DFT results

compound  space group  system  theory  remark  result
InGaZnO4 (amorphous, low density, 5.53 g/cm³)  -  Ga atom (bonded to 4 O; 3.41 Å from the defect) at interstitial H (charge +1; as a hydroxyl; nearest metals Zn at 2.5 Å, Ga at 2.7 Å, In at 2.8 Å, Zn at 2.9 Å and Zn at 3.0 Å)  r²SCAN  not checked against measurements; a learned potential made the glass; without the cell's charged background, about 0.2 eV higher per unit of positive charge; with the core hole its sign may differ  initial-state Ga 1s binding energy relative to the average for gallium in the defect-free film 0.32 eV; Ga 1s binding energy shift without final-state effects, relative to the same atom in the absence of the defect 0.10 eV
TiF2 adsorbed on N/Ti-terminated TiN(100)  -  -  r²SCAN+rVV10//rev-vdW-DF2  the same calculation in rev-vdW-DF2 missed its lab check  formation energy (reference species: Ti(s), HF(g), H2(g)) -4.10 eV
gas-phase dissociation SiMe2(SMe)⁻ → SiMe(SMe) + CH3⁻  -  -  ωB97M-V//ωB97X-D3(BJ)  not checked against measurements  fragmentation energy at 0 K 3.37 eV
Ce-alloyed polar Pca2₁ ZrO2 with Ce on 6.25% of cation sites  -  film orientation (111), -1% biaxial strain, single quasi-random Zr30Ce2O64 supercell, lowest unconstrained path located for switching 32 formula units  r²SCAN  not checked against measurements  energy barrier to polarisation reversal, ΔEb 26.4 meV per formula unit
tantalum osmium boride (Ta2OsB2)  P4/mnc  r²SCAN geometry  r²SCAN  -  mean Fermi velocity vF 3.78 ×10⁵ m/s
amorphous mixed oxide of indium, gallium and zinc in the atomic proportions 2:1:2  -  O atom (bonded to 3 In and 1 Ga at 1.84 to 2.50 Å), defect-free, melt-quenched sample 3  r²SCAN  such values missed their lab check; a learned potential made the glass  ¹⁷O quadrupole coupling constant (C_Q) -4.50 MHz; quadrupolar asymmetry parameter ηQ 0.18
gas-phase ion-pair formation e⁻ + GaCl(OMe) → Ga(OMe)⁺ + Cl⁻ + e⁻  -  -  ωB97M-V//ωB97X-D3(BJ)  not checked against measurements  0 K thermochemical threshold energy 7.40 eV
CF2 adsorbed on amorphous HfO2 with 6.7 F per nm²  -  coverage 0.84 per nm², intact  rev-vdW-DF2//r²SCAN+rVV10  not checked against measurements; one small patch, and a learned potential made the glass; the surface is metastable, as it has a lower form; at best metastable, as a reacted form is lower in r2SCAN+rVV10; a bond of the surface opens  binding energy to the surface (negative if bound) -1.23 eV
otherwise chlorine-terminated Si(001)-2×1 surface  -  reaction Br* + H* → HBr(g) (recombinative desorption) at the two atoms of one dimer (Ge-Br and Ge-H), cell area 2.36 nm²  r²SCAN+rVV10  its k-points omit Γ, so the gap may be too wide  E_LUMO of the reacted slab vs. vacuum (any gas-phase product removed) -4.98 eV
pristine Ru(0001)  -  Co atom (in C5H5Co; bonded to 5 C, and to 3 Ru of the surface) of the adsorbed product of the step Co(C5H5)(CO)* → Co(C5H5)* + CO* (earlier: CoCp(CO)2 dissociates at its bond to CO), surface coverage 0.99 nm⁻²  r²SCAN+rVV10  not fully relaxed in its magnetic state; may be in another magnetic state; the product may have lower forms  length of the shortest cobalt–carbon bond 2.07 Å; longest Co–C bond 2.08 Å; shortest adsorbate–surface Co–Ru distance 2.37 Å; length of the longest bond from cobalt to surface ruthenium 2.39 Å; height relative to the topmost heavy atom of the surface before adsorption 1.7 Å
α-cristobalite SiO2(101) with 4.9 single silanols per nm²  -  C atom (in C2H2; bonded to H and C, and to Si of the surface) of reacted C2H2 (turned into C2H3O (with OH from the slab, on Si)), coverage 0.61 per nm²  r²SCAN on r²SCAN+rVV10 geometries  other products may be lower  initial-state Bader charge of C (no core hole) -0.51 e; atoms-in-molecules (AIM) charge on C with the core vacancy present and its charge counted -1.52 e; gain in QTAIM electron population of the adsorbate due to the core hole (exaggerates the charge transfer) 0.34
2 QL α-In2Se3 film (octahedral sides out, tetrahedral sides in) sheared from AcBbA BcCaB to AcBbA CaAbC stacking order  -  biaxial strain ε = -1%, site order: bottom to top, uppercase = anion  optB86b-vdW  not checked against measurements; a layer's own planes slip at some shifts, so it may keep its form only by symmetry; sensitive to the choice of valence shells  shear domain wall energy (Frenkel-Kontorova model) 0.617 eV/nm; tensile DW energy (FK model) 1.150 eV/nm; width of a tensile domain wall in the Frenkel–Kontorova model 6.50 nm
O vacancy with added S near the amorphous HfO2/amorphous InGa3Zn2O8 interface  -  0.2 Å deep in a-HfO2, measured from interface 1  TASK  one site in one model; a metastable level in HSE06; the glass itself may hold the carrier; includes a wider rearrangement of the stack; the same calculation in HSE06 missed its lab check  +2/+1 CTL referenced to the VBM of amorphous InGa3Zn2O8 2.43 eV; +1/0 CTL referenced to the VBM of amorphous InGa3Zn2O8 0.95 eV
one ruthenium atom replacing a host atom in the outermost atomic plane of the stepped (321) face of molybdenum  -  -  RPBE on rescaled rev-vdW-DF2 geometries  the same calculation in rev-vdW-DF2 missed its lab check on pure metals  Ru_Mo defect formation energy with chemical potentials from solid Ru and solid Mo -0.27 eV; E_seg (vs. equivalent site 4.0 Å deep, negative when this site is preferred) -0.78 eV
hydrogen interstitial defect in amorphous In-Ga-Zn oxide of metal composition In:Ga:Zn = 1:3:2  -  mean across sites  HSE  a learned potential made the glass; not checked against measurements  lowest single-step proton hopping barrier between O atoms, charge state +1 0.70 eV
2H-AlN  -  oxygen–vacancy defect pair (O_N–V_N), lowest-energy configuration for each charge state  r²SCAN  not checked against measurements  relaxation volume of the defect with charge +1, electron chemical potential at the VBM -0.9 Å3; ΔV_rel (q = +1, EF = EC) 5.9 Å3; sensitivity of the defect formation energy to biaxial tensile strain in the (001) plane, charge state +1, electron chemical potential at the VBM 134 meV/%; minimum ∂E_form/∂ε over orientations, uniaxial tension along [100] with lateral relaxation, charge state +1, Fermi level at Ev 32 meV/%; maximum strain derivative of the defect formation energy over orientations, uniaxial tension along [100], charge state +1, Fermi level at the VBM 79 meV/%
InF3 surface with (01-12) orientation  -  ligand transfer F* + SiCl2(CH3)2 → Cl* + SiFCl(CH3)2, which hands Cl to a top In atom (originally bonded to 6 F), 1.17 nm² supercell  ωB97M-V//r²SCAN+rVV10  not checked against measurements  adsorption energy before reaction (negative if bound) -0.50 eV; reaction energy at infinite separation of both reactants and products -0.79 eV; reaction energy from the separated reactants to the adsorbed products, before desorption -1.23 eV; E_des(product) 0.45 eV
isolated Y⁰–Pd⁰ atom pair  -  lowest-energy state found, with respect to the isolated atoms  scalar-relativistic CCSD(T)  not checked against measurements  pair potential V(r) at r = 0.3 Å 10674.5 eV; pair potential V(r) at r = 0.45 Å 3612.0 eV; pair potential V(r) at r = 0.5 Å 2611.5 eV; pair potential V(r) at r = 0.6 Å 1480.5 eV; pair potential V(r) at r = 0.7 Å 887.9 eV; pair potential V(r) at r = 0.8 Å 532.9 eV
titanium carbide (TiC)  Fm-3m  decohesion between adjacent (311) planes, cut between atomic planes 0.65 Å apart, with C outermost on one side and Ti on the other, reconstructed in a cell of 5.30 × 6.12 Å at 107°  RPBE on rescaled r²SCAN geometries  not checked against measurements; may depend on the slab's thickness  relaxed W_sep (two-surface total, lowest-energy r2SCAN geometry found) 4.44 J m⁻²
chlorine-for-sulfur substitution paired with a neighbouring sulfur vacancy within the same sulfur sublayer of free-standing 1L 2H-WS2  -  -  r²SCAN+rVV10  -  lowest-energy charge state for a mid-gap Fermi level 0.00 e
initially bare CoSi2(111), ending in a Si-Co-Si trilayer, after adsorbing 16.4 F per nm²  -  removal of one surface atom as SiF4(g), 1.10 nm² cell  rev-vdW-DF2//r²SCAN+rVV10  not checked against measurements; a rebuilt layer, which a real surface needn't reach; an upper bound; r2SCAN+rVV10's magnetism here may be an artefact  ΔE_rem (minimum over sites found, any ligands supplied by the surface) 0.65 eV
Hacac adsorbed on Ni/Si-terminated NiSi(111)  -  Hacac: acetylacetone (enol)  detailed balance with unit sticking on rev-vdW-DF2  this method missed its lab check on binding energies  log10(k_des/s⁻¹) at 200 °C 2.2; log10(k_des/s⁻¹) at 300 °C 5.2; log10(k_des/s⁻¹) at 400 °C 7.4
gas-phase dissociative electron attachment e⁻ + Ti(SiH3)(OMe)3 → Ti(OMe)3⁻ + SiH3  -  -  ωB97M-V//ωB97X-D3(BJ)  not checked against measurements  0 K thermochemical threshold energy 1.91 eV
otherwise H-covered Si(001)-(2×1) with SB steps (rebonded)  -  reaction H2S(g) → SH* + H* (dissociative adsorption) at two neighbouring rebonded atoms at a step's foot (bare Si and bare Si), 4.73 nm² supercell  transition-state theory on r²SCAN+rVV10  this method missed its lab check on barriers; a lower path may exist; the saddle may be that of another motion  log10 of the reaction rate per free site in s⁻¹ from the gas at 1 Torr and 1000 °C 4.7